- As1 Ba8 Bi2 P1 (#38): rev-vdW-DF2 (remark: doubtful: the cell and its end members may not have kept one structure) energy of mixing from Ba4BiAs and Ba4BiP in the Cmcm structure -0.052 meV/atom